At the transition-state theory on rev-vdW-DF2//r2SCAN+rVV10 level, the reaction [C4H8O]* + Ru(chd)(CO)3 → [C4H8O]Ru(chd)(CO)2* + CO (Ru(chd)(CO)3 = tricarbonyl(1,3-cyclohexadiene)ruthenium) at a full inhibitor layer of butanal (bound by butanal → C4H8O*; 0.9 per nm²) on amorphous Si₃N₄ film surface with NH₂ and NH site densities of 4.3 and 4.3 nm⁻², respectively (1.16 nm² cell, gas at 10 Pa) (remark: not checked against measurements; a structure isn't fully relaxed; from a constrained structure, not a true saddle; its edge-sharing tetrahedra may be unusually reactive; one patch of a glass that a learned potential made; the final products' energy is unknown; the slab has a lower form; with estimated vibrations) shows a log10 of the net rate per site in s⁻¹, ignoring competing reactions (150 °C) of -40.9, a log10 of the net rate per site in s⁻¹, ignoring competing reactions (250 °C) of -33.3 and a log10 of the net rate per site in s⁻¹, ignoring competing reactions (350 °C) of -28.1.
According to transition-state theory on r2SCAN+rVV10, the reaction O-H* + AsH3 → O-AsH2* + H2 on methylated amorphous SiO2 (a model of SiOCH), with 2.8 Si-CH3 and 1.4 OH per nm² (1.45 nm² cell, gas at 10 Pa) (remark: this method missed its lab check on sticking probabilities; one patch of a glass that a learned potential made; the slab may have a lower form) has a log10 of the net rate per site in s⁻¹, ignoring competing reactions (150 °C) of -25.9, a log10 of the net rate per site in s⁻¹, ignoring competing reactions (250 °C) of -20.8, a log10 of the net rate per site in s⁻¹, ignoring competing reactions (350 °C) of -17.3 and a log10 of the net rate per site in s⁻¹, ignoring competing reactions (450 °C) of -14.8.
According to transition-state theory on HSE06-D3(BJ)//r2SCAN+rVV10, the reaction O-H* + SiMe3(OMe) → O-SiMe3* + MeOH (SiMe3(OMe) = methoxytrimethylsilane) on amorphous Al2O3 with 7.2 OH per nm² (1.11 nm² cell, gas at 10 Pa) (remark: r2SCAN+rVV10 missed its lab check on sticking probabilities; crowded by its periodic images; one patch of a glass that a learned potential made; the slab has a lower form) has a log10 of the net rate per site in s⁻¹, ignoring competing reactions (150 °C) of -4.6, a log10 of the net rate per site in s⁻¹, ignoring competing reactions (250 °C) of -4.1, a log10 of the net rate per site in s⁻¹, ignoring competing reactions (350 °C) of -3.8 and a log10 of the net rate per site in s⁻¹, ignoring competing reactions (450 °C) of -3.5.
According to transition-state theory on optB88-vdW//r2SCAN+rVV10, the reaction Hf(OtBu)4 → Hf(OtBu)3* + OtBu* (Hf(OtBu)4 = tetrakis(tert-butoxo)hafnium) at a full inhibitor layer of butanethiol (bound by BuSH → C4H9* + S* + ½ H2; 2.7 per nm²) on bare W(110) surface (1.48 nm² cell, gas at 10 Pa) (remark: not checked against measurements; the inhibitors move aside, over an unknown barrier; the product can fall back, so it assumes a further step that takes 1 s; with estimated vibrations) has a log10 of the net rate per site in s⁻¹, ignoring competing reactions (150 °C) of -32.1, a log10 of the net rate per site in s⁻¹, ignoring competing reactions (250 °C) of -28.3 and a log10 of the net rate per site in s⁻¹, ignoring competing reactions (350 °C) of -27.1.
According to transition-state theory on r2SCAN+rVV10, the reaction [C4H9O3P]H* + Ru(EtCp)2 → [C4H9O3P]Ru(EtCp)* + EtCpH (Ru(EtCp)2 = bis(ethylcyclopentadienyl)ruthenium) at a full inhibitor layer of butylphosphonic acid (bound by BuPO3H2 + OH* → PC4H10O3* + H2O; 3.3 per nm²), less one molecule per cell, on amorphous HfO₂ surface with an OH density of 6.7 nm⁻² (1.19 nm² cell, gas at 10 Pa) (remark: not checked against measurements; from a constrained structure, not a true saddle; one patch of a glass that a learned potential made; with estimated vibrations) has a log10 of the net rate per site in s⁻¹, ignoring competing reactions (150 °C) of -22.0, a log10 of the net rate per site in s⁻¹, ignoring competing reactions (250 °C) of -17.1 and a log10 of the net rate per site in s⁻¹, ignoring competing reactions (350 °C) of -14.7.
At the transition-state theory on r2SCAN+rVV10 level, the reaction MoO2Cl2 → MoO2Cl* + Cl* at a full inhibitor layer of acetic acid (bound by AcOH → C2H3O2* + ½ H2; 6.7 per nm²), less one molecule per cell, on bare Cu(111) surface (1.48 nm² cell, gas at 10 Pa) (remark: not checked against measurements; from a constrained structure, not a true saddle; the inhibitors move aside, over an unknown barrier; the product can fall back, so it assumes a further step that takes 1 s; the top may be a constrained point on the way into the layer; with estimated vibrations) shows a log10 of the net rate per site in s⁻¹, ignoring competing reactions (250 °C) of 2.9, a log10 of the net rate per site in s⁻¹, ignoring competing reactions (400 °C) of -0.6 and a log10 of the net rate per site in s⁻¹, ignoring competing reactions (550 °C) of -2.8.
At the transition-state theory on optB88-vdW//r2SCAN+rVV10 level, the reaction Ru(EtCp)(NC4H4) → Ru(EtCp)* + NC4H4* (Ru(EtCp)(NC4H4) = (ethylcyclopentadienyl)(pyrrolyl)ruthenium) at a full inhibitor layer of butanethiol (bound by BuSH → C4H9S* + ½ H2; 5.7 per nm²), less one molecule per cell, on bare Ru(0001) surface (1.57 nm² cell, gas at 10 Pa) (remark: not checked against measurements; an unconfirmed saddle; the inhibitors move aside, over an unknown barrier; the top may be a constrained point on the way into the layer; with estimated vibrations) shows a log10 of the net rate per site in s⁻¹, ignoring competing reactions (150 °C) of -22.5, a log10 of the net rate per site in s⁻¹, ignoring competing reactions (250 °C) of -19.0 and a log10 of the net rate per site in s⁻¹, ignoring competing reactions (350 °C) of -18.0.
According to transition-state theory on rev-vdW-DF2//r2SCAN+rVV10, the reaction Mo(C6H6)2 → C12H11Mo* + H* (by C-H scission, on the surface's metal atoms) at a full inhibitor layer of aniline (bound by aniline → C6H6N* + ½ H2; 4.5 per nm²) on bare (100) face of TiN (1.78 nm² cell, gas at 10 Pa) (remark: not checked against measurements; a spectator ligand has slipped on or left its metal; a structure isn't fully relaxed; assumes that the H is carried off; other bonds change too; with estimated vibrations) has a log10 of the net rate per site in s⁻¹, ignoring competing reactions (150 °C) of -45.1, a log10 of the net rate per site in s⁻¹, ignoring competing reactions (250 °C) of -36.5 and a log10 of the net rate per site in s⁻¹, ignoring competing reactions (350 °C) of -30.6.
At the transition-state theory on r2SCAN+rVV10 level, the reaction Hf(NMe2)4 → C8H23HfN4* + H* (by C-H scission; Hf(NMe2)4 = tetrakis(dimethylamido)hafnium) at a full inhibitor layer of aniline (bound by aniline → C6H6N* + ½ H2; 2.0 per nm²) on bare Co(0001) surface (1.47 nm² cell, gas at 10 Pa) (remark: not checked against measurements; an unconfirmed saddle; assumes that the H is carried off; the inhibitors move aside, over an unknown barrier; with estimated vibrations) shows a log10 of the net rate per site in s⁻¹, ignoring competing reactions (150 °C) of -2.5, a log10 of the net rate per site in s⁻¹, ignoring competing reactions (250 °C) of -3.1 and a log10 of the net rate per site in s⁻¹, ignoring competing reactions (350 °C) of -3.5.
At the transition-state theory on optB88-vdW//r2SCAN+rVV10 level, the reaction HfCl4 → HfCl3* + Cl* at a full inhibitor layer of pyridine (bound by pyridine → C5H4N* + ½ H2; 4.6 per nm²), less one molecule per cell, on bare Mo(110) surface (1.54 nm² cell, gas at 10 Pa) (remark: not checked against measurements; an unconfirmed saddle; the inhibitors move aside, over an unknown barrier; the product can fall back, so it assumes a further step that takes 1 s; with estimated vibrations) shows a log10 of the net rate per site in s⁻¹, ignoring competing reactions (150 °C) of -4.5, a log10 of the net rate per site in s⁻¹, ignoring competing reactions (250 °C) of -4.8 and a log10 of the net rate per site in s⁻¹, ignoring competing reactions (350 °C) of -6.2.
At the transition-state theory on HSE06-D3(BJ)//r2SCAN+rVV10 level, the reaction Mo(C6H6)2 → Mo(C6H6)* + C6H6 on hydroxylated m-ZrO₂(1̄11) slab carrying 4.5 bridging OH per nm² (1.33 nm² cell, gas at 10 Pa) (remark: r2SCAN+rVV10 missed its lab check on sticking probabilities; a lower path may exist; a structure isn't fully relaxed; from a constrained structure, not a true saddle; with estimated vibrations) shows a log10 of the net rate per site in s⁻¹, ignoring competing reactions (150 °C) of -15.2, a log10 of the net rate per site in s⁻¹, ignoring competing reactions (250 °C) of -12.3, a log10 of the net rate per site in s⁻¹, ignoring competing reactions (350 °C) of -10.3 and a log10 of the net rate per site in s⁻¹, ignoring competing reactions (450 °C) of -8.9.
According to transition-state theory on rev-vdW-DF2//r2SCAN+rVV10, the reaction Hf(NMe2)4 → C8H23HfN4* + H* (by C-H scission; Hf(NMe2)4 = tetrakis(dimethylamido)hafnium) at a full inhibitor layer of ethanol (bound by EtOH → C2H5O* + ½ H2; 4.2 per nm²) on bare Pt(111) surface (1.67 nm² cell, gas at 10 Pa) (remark: not checked against measurements; assumes that the H is carried off; from a constrained structure, not a true saddle; the reference layer relaxed to a lower form; with estimated vibrations) has a log10 of the net rate per site in s⁻¹, ignoring competing reactions (150 °C) of 0.6, a log10 of the net rate per site in s⁻¹, ignoring competing reactions (250 °C) of -0.7 and a log10 of the net rate per site in s⁻¹, ignoring competing reactions (350 °C) of -1.5.
At the transition-state theory on HSE06-D3(BJ)//r2SCAN+rVV10 level, the reaction [C4H9O3P]H* + Ru(EtCp)2 → [C4H9O3P]Ru(EtCp)* + EtCpH (Ru(EtCp)2 = bis(ethylcyclopentadienyl)ruthenium) at a full inhibitor layer of butylphosphonic acid (bound by BuPO3H2 + OH* → PC4H10O3* + H2O; 4.7 per nm²), less one molecule per cell, on amorphous Ta₂O₅ surface with an OH density of 4.7 nm⁻² (1.27 nm² cell, gas at 10 Pa) (remark: not checked against measurements; from a constrained structure, not a true saddle; one patch of a glass that a learned potential made; the reference layer relaxed to a lower form; the separated products may be too high; the slab has a lower form; with estimated vibrations) shows a log10 of the net rate per site in s⁻¹, ignoring competing reactions (150 °C) of -17.3, a log10 of the net rate per site in s⁻¹, ignoring competing reactions (250 °C) of -13.1 and a log10 of the net rate per site in s⁻¹, ignoring competing reactions (350 °C) of -10.3.